{"formula": "CH₂CH(a) → CH₂(a) + CH(a), CoSi₂(110), Co/Si termination", "xc": "rev-vdW-DF2", "d(C–C) at the saddle point for the bond being cleaved [angstrom]": 2.06, "magnitude of the imaginary frequency at the transition state in the rigid-slab approximation [cm-1]": 376, "q_ads(TS), net Bader charge [e]": -1.66, "zero-point energy correction to the forward activation energy [eV]": -0.07}